Simulation summary

According to PET-OMAD-S (machine-learned potential), neutral V_Be in antifluorite Be2B (No. 225) (Be-rich environment, 48 atoms per supercell) has an energy of formation of 2.8 eV.

According to HSE06 hybrid DFT, a sheet of Ga2SeS (remark: doubtful) has an ionization energy of 6.6 eV.

At the vdW-DF-cx level, a (100) slab of CoCu (No. 12) (4.0 Å slab) shows a magnetization M of 0.8 Bohr magnetons per atom.

According to r2SCAN meta-GGA, neutral V_Si in Ta3NbC3Si (No. 71) (32-atom supercell, referenced to the pure elements) has an energy of formation of -3.2 eV.